Computed values

According to r2SCAN shifted to the HSE06 gap, Cm₂H₄Te (space group R3̄m) has a computed E_onset − Eg of 0.55 eV, a direct absorption onset at α = 10 μm⁻¹ of 2.91 eV, a direct-transition absorption coefficient α(589 nm) of 0.00 per μm and an ideal solar cell efficiency η (thickness L = 0.5 μm, direct absorption) of 7.8 %. According to r2SCAN+rVV10, TlYIn₂I₆ (space group R3) has a Vzz(Tl) of 5.46 ×10²¹ V/m², an electric field gradient asymmetry η at the thallium nucleus of 0.00, a Vzz(Y) of -0.065 ×10²¹ V/m² and an electric field gradient asymmetry η at the yttrium nucleus of 0.00. According to r2SCAN+U, SrLa₂Cr₂O₇ (space group I4/mmm) has an elastic stiffness constant C11 of 318 GPa, an elastic stiffness constant C12 of 77.9 GPa, an elastic stiffness constant C13 of 105 GPa, an elastic stiffness constant C33 of 301 GPa, an elastic stiffness constant C44 of 87.5 GPa and an elastic stiffness constant C66 of 85.0 GPa. At the r²SCAN level, LaAu₅In (space group P4/nmm) shows an unscreened free-electron (Drude) plasma energy of 4.65 eV, a minimum Drude plasma frequency over polarization directions of 4.59 eV, a lowest-energy plasmon of 10.78 eV, a −Re(ε)/Im(ε) at a wavelength of 633 nm of 0.27, an opaque-surface solar absorptance α_sol of 38 % and a luminous transmittance of a 10 nm thick film of 25 %. According to r²SCAN, Pt₈Al₂Si (space group C2/m) has a Vzz(Al) of 2.50 ×10²¹ V/m², an electric field gradient asymmetry η at the aluminum nucleus of 0.43, an abs(CQ) for Al of 8.85 MHz, a highest NQR transition frequency for Al of 2.57 MHz, a Vzz(Si) of -1.20 ×10²¹ V/m² and an electric field gradient asymmetry η at the silicon nucleus of 0.35. According to r²SCAN, LaY₄Cu₅ (space group P4/mmm) has an interband part of Im ε(ω) at a photon energy of 3 eV of 8.0 and an interband part of Im ε(ω) at a photon energy of 5 eV of 8.4. At the r2SCAN+U shifted to the HSE06 gap level, Ti₄O₇ (space group C2/m) shows a long-wavelength index of refraction of 2.12, a high-frequency dielectric constant of 4.48, a n(589 nm) of 2.27, a double refraction at long wavelengths of 0.023, a birefringence at 589 nm of 0.119 and a direct absorption onset at α = 1 μm⁻¹ of 2.36 eV. At the r2SCAN+rVV10 level, BaYTe₂ (space group R3m) shows a DOS(EF) of 0.67 per eV per atom.